Computed values

Compound	Method	Remark	ΔE_ads at the bottom of the step, from the free atom (negative for exothermic adsorption) [eV]
single Rh adatom at an A step (with a square microfacet) of Cu(111)	GGA-PBEsol	the same calculation in r2SCAN+rVV10 missed its lab check on metal adatoms; the adatom is metastable, as it's lower once it enters or rearranges the surface	-5.500